Simulation summary

ordered W0.5Mo0.5Te2 (Cmm2), two-dimensional structure, 2 layers by rVV10 → electron affinity 3.9 eV